DFT results

## Mn2AlPd9 (P-3m1)
rVV10 results
remark: doubtful: it includes the strain energy of another functional's geometry
mixing energy relative to MnPd₃ and AlPd₃ in the Pm3̄m structure: -2.816 meV atom⁻¹